Calculated properties

r2SCAN predicts that MgTi4Mn2 (space group R-3m) has a formation energy of 0.01 eV per atom.
r2SCAN gives V2RuAg (space group P4/mmm) a formation energy of -0.15 eV per atom.